Simulation summary

B2GP-PLYP-D3(BJ)//ωB97X-D3(BJ) run on gas-phase dissociative electron attachment e⁻ + Si(OMe)3(StBu) → Si(OMe)2(StBu) + OCH3⁻ (remark: not checked against measurements) finished: thermochemical threshold at 0 K = 3.66 eV
r2SCAN-D4//ωB97X-D3(BJ) run on the gas-phase dissociative ionization e⁻ + Mo(NtBu)H2 → Mo(NtBu)H⁺ + H + 2 e⁻ (remark: not checked against measurements) finished: thermochemical threshold at 0 K = 9.20 eV
r2SCAN-D4//ωB97X-D3(BJ) run on gas-phase dissociative ionization e⁻ + ZnCl2(NCMe) → ZnCl2 + MeCN⁺ + 2 e⁻, NCMe: acetonitrile (remark: not checked against measurements) finished: thermochemical threshold at 0 K = 12.33 eV
B2GP-PLYP-D3(BJ)//ωB97X-D3(BJ) run on the gas-phase dissociative electron attachment e⁻ + GaMe2(OCH2CF3) → GaMe2 + OCH2CF3⁻ (remark: not checked against measurements) finished: thermochemical threshold at 0 K = 1.90 eV
ωB97M-V//ωB97X-D3(BJ) run on NH2⁻ formation from gaseous Ge(NH2)4 by electron-induced ion-pair dissociation, leaving Ge(NH2)3⁺ (remark: not checked against measurements) finished: thermochemical threshold at 0 K = 9.12 eV
PBE0-D3(BJ)//ωB97X-D3(BJ) run on gas-phase dissociative ionization e⁻ + Si(O)HMe → Si(O)H + CH3⁺ + 2 e⁻ (remark: not checked against measurements) finished: thermochemical threshold at 0 K = 13.49 eV
r2SCAN-D4//ωB97X-D3(BJ) run on gas-phase reaction e + TiF2(OH) → OH⁺ + TiF2 + 2e (remark: not checked against measurements) finished: thermochemical threshold at 0 K = 18.19 eV
CCSD(T)//ωB97X-D3(BJ) run on gas-phase dissociative electron attachment e⁻ + Ta(NEtMe) → Ta⁻ + NEtMe (remark: not checked against measurements; an atom's spin-orbit lowering may be too small) finished: thermochemical threshold at 0 K = 3.56 eV
r2SCAN-D4//ωB97X-D3(BJ) run on reaction IrOI2(g) + e⁻ → IrI2(g) + O⁻(g) (remark: not checked against measurements) finished: thermochemical threshold at 0 K = 3.27 eV
B2GP-PLYP-D3(BJ)//ωB97X-D3(BJ) run on the gas-phase dissociative electron attachment e⁻ + ZnEt(SMe) → ZnEt⁻ + SMe (remark: not checked against measurements) finished: thermochemical threshold at 0 K = 2.56 eV
PBE0-D3(BJ)//ωB97X-D3(BJ) run on gas-phase dissociative ionization e⁻ + Ti(NH2)2(NMe2) → Ti(NH2)2 + NMe2⁺ + 2 e⁻ (remark: not checked against measurements; a ground state's spin is unsure; the ion is taken intact, though it has a lower isomer) finished: thermochemical threshold at 0 K = 12.18 eV
r2SCAN-D4//ωB97X-D3(BJ) run on reaction ZrH2F(g) + e⁻ → ZrHF⁺(g) + H⁻(g) + e⁻ (remark: not checked against measurements) finished: thermochemical threshold at 0 K = 9.50 eV
PBE0-D3(BJ)//ωB97X-D3(BJ) run on gas-phase dissociative ionization e⁻ + AsHEt → AsEt⁺ + H + 2 e⁻ (remark: not checked against measurements) finished: thermochemical threshold at 0 K = 11.28 eV
ωB97M-V//ωB97X-D3(BJ) run on gas-phase dissociative ionization e⁻ + HfCl(OMe)3 → Hf(OMe)3 + Cl⁺ + 2 e⁻ (remark: not checked against measurements) finished: thermochemical threshold at 0 K = 18.43 eV
B2GP-PLYP-D3(BJ)//ωB97X-D3(BJ) run on the gas-phase dissociative electron attachment e⁻ + GeMe2(OMe)2 → GeMe(OMe)2⁻ + CH3 (remark: not checked against measurements) finished: thermochemical threshold at 0 K = 1.47 eV
PBE0-D3(BJ)//ωB97X-D3(BJ) run on dissociative ionization of gaseous BaF by electron impact to form Ba⁺ + F + 2 e⁻ (remark: not checked against measurements) finished: thermochemical threshold at 0 K = 11.13 eV
ωB97M-V//ωB97X-D3(BJ) run on the gas-phase dissociative electron attachment e⁻ + Hmmp → mmp⁻ + H, parent molecule: 1-methoxy-2-methyl-2-propanol, mmp: 1-methoxy-2-methyl-2-propoxyl radical (remark: not checked against measurements) finished: thermochemical threshold at 0 K = 2.56 eV
r2SCAN-D4//ωB97X-D3(BJ) run on the gas-phase dissociative electron attachment e⁻ + nPrOH → CH2CH2OH⁻ + CH3, parent molecule: 1-propanol (remark: not checked against measurements) finished: thermochemical threshold at 0 K = 2.96 eV
B2GP-PLYP-D3(BJ)//ωB97X-D3(BJ) run on gas-phase dissociative ionization e⁻ + Ir(Me-amd)(CO)2 → Ir(CO)2⁺ + Me-amd + 2 e⁻, Me-amd: N,N'-dimethylacetamidinato (remark: not checked against measurements; a ground state's spin is unsure) finished: thermochemical threshold at 0 K = 13.20 eV
PBE0-D3(BJ)//ωB97X-D3(BJ) run on gas-phase dissociative ionization e⁻ + Te(OH)(OiPr) → Te(OH)⁺ + OiPr + 2 e⁻ (remark: not checked against measurements) finished: thermochemical threshold at 0 K = 10.89 eV
PBE0-D3(BJ)//ωB97X-D3(BJ) run on gas-phase electron-impact dissociative ionization Ni(OH) + e⁻ → OH⁺ + Ni + 2e⁻ (remark: not checked against measurements; the double hybrid and the other functionals disagree) finished: thermochemical threshold at 0 K = 16.19 eV
CCSD(T)//ωB97X-D3(BJ) run on gas-phase dissociative ionization e⁻ + AlCl(OEt) → AlCl⁺ + OEt + 2 e⁻ (remark: not checked against measurements; a structure keeps a stray imaginary mode) finished: thermochemical threshold at 0 K = 12.09 eV
ωB97M-V//ωB97X-D3(BJ) run on gas-phase reaction e + H2CN → HCN + H⁺ + 2e, parent molecule: methaniminyl radical (remark: not checked against measurements) finished: thermochemical threshold at 0 K = 14.60 eV
B2GP-PLYP-D3(BJ)//ωB97X-D3(BJ) run on gas-phase dissociative electron attachment e⁻ + Zr(MeCp)2 → Zr(MeCp)⁻ + MeCp (remark: not checked against measurements) finished: thermochemical threshold at 0 K = 4.39 eV
B2GP-PLYP-D3(BJ)//ωB97X-D3(BJ) run on dissociative electron attachment to gas-phase Si(O)H(OH) yielding SiH(OH)⁻ + O (remark: not checked against measurements) finished: thermochemical threshold at 0 K = 6.04 eV
r2SCAN-D4//ωB97X-D3(BJ) run on F⁻ + Ir channel in DEA to gaseous IrF (remark: not checked against measurements; includes a large, rough spin-orbit shift) finished: thermochemical threshold at 0 K = 1.03 eV
B2GP-PLYP-D3(BJ)//ωB97X-D3(BJ) run on the gas-phase dissociative electron attachment e⁻ + Si(vinyl)Cl → Si(vinyl)⁻ + Cl (remark: not checked against measurements) finished: thermochemical threshold at 0 K = 3.47 eV
PBE0-D3(BJ)//ωB97X-D3(BJ) run on gas-phase ion-pair formation e⁻ + MoO2Cl(NEtMe) → MoO2(NEtMe)⁺ + Cl⁻ + e⁻ (remark: not checked against measurements) finished: thermochemical threshold at 0 K = 8.70 eV
PBE0-D3(BJ)//ωB97X-D3(BJ) run on gas-phase dissociative electron attachment e⁻ + Mo(allyl)(CO) → Mo(CO)⁻ + allyl (remark: not checked against measurements; a ground state's spin is unsure) finished: thermochemical threshold at 0 K = 2.12 eV
CCSD(T)//ωB97X-D3(BJ) run on dissociative electron attachment to gas-phase CoF2Cl yielding CoFCl⁻ + F (remark: not checked against measurements; spin-contaminated) finished: thermochemical threshold at 0 K = 0.84 eV
B2GP-PLYP-D3(BJ)//ωB97X-D3(BJ) run on gas-phase dissociative ionization e⁻ + Ru(cod)(CO)3 → Ru(cod)(CO)2⁺ + CO + 2 e⁻, cod: 1,5-cyclooctadiene (remark: not checked against measurements) finished: thermochemical threshold at 0 K = 8.25 eV
B2GP-PLYP-D3(BJ)//ωB97X-D3(BJ) run on the gas-phase dissociative ionization e⁻ + AlMe3(py) → AlMe3⁺ + pyridine + 2 e⁻, py: pyridine (remark: not checked against measurements) finished: thermochemical threshold at 0 K = 9.97 eV